Computed values

DFT (PBE) predicts that the (010) surface of orthorhombic Al1 As3 Ga1 In1 (Imm2) (8.3 Å thick film) has a mean distance to the nearest neighbour of 2.508 Å, a distance between the film's outermost nuclei of 6.870 Å and a shortest distance between two atoms of 2.448 Å. DFT (PBEsol) predicts that the (010) surface of monoclinic Ag1 Al5 Cu4 (Cm) (4.1 Å thick film) has a mean distance to the nearest neighbour of 2.499 Å, a distance between the film's outermost nuclei of 2.663 Å and a shortest distance between two atoms of 2.441 Å. DFT-LDA predicts that the (100) surface of orthorhombic As1 Nb1 P1 Ta1 (Imm2) (6.7 Å thick film) has a mean distance to the nearest neighbour of 2.462 Å, a distance between the film's outermost nuclei of 5.255 Å and a shortest distance between two atoms of 2.362 Å. DFT (PBE) gives the (110) surface of Ta2W2Mo (I4mm) (4.6 Å film) a mean distance to the nearest neighbour of 2.613 Å, a distance between the film's outermost nuclei of 2.176 Å and a shortest distance between two atoms of 2.527 Å. DFT (PBEsol) predicts that the (101) surface of rutile GeO2 (P42/mnm) (9.7 Å film) has a mean distance to the nearest neighbour of 1.829 Å, a distance between the film's outermost nuclei of 9.079 Å and a shortest distance between two atoms of 1.779 Å. DFT (PBE) gives a (101) thin film of Ag1 In2 (approximately 9 Å thick, with Mg on the outermost In sites) a mean distance to the nearest neighbour of 2.836 Å, a height between the outermost atoms of 6.625 Å and a distance from a replaced site to the nearest atom of the rest of the film of 2.742 Å. DFT (PBEsol) gives the (100) surface of rutile-type RhO<sub>2</sub> (4.5 Å thick film) a mean distance to the nearest neighbour of 1.919 Å, a distance between the film's outermost nuclei of 3.928 Å and a shortest distance between two atoms of 1.916 Å. DFT (PBEsol) predicts that the (100) surface of orthorhombic ordered NbAs<sub>0.5</sub>P<sub>0.5</sub> (Imm2) (6.7 Å thick film) has a mean distance to the nearest neighbour of 2.468 Å, a distance between the film's outermost nuclei of 5.255 Å and a shortest distance between two atoms of 2.371 Å.